Simulation summary

- Ba$_2$Au$_4$SnBi$_3$ in No. 115: r2SCAN+rVV10 average partial charge on barium by Bader partitioning 1.33 e, average partial charge on gold by Bader partitioning -0.82 e, average partial charge on tin by Bader partitioning 0.25 e, average partial charge on bismuth by Bader partitioning 0.12 e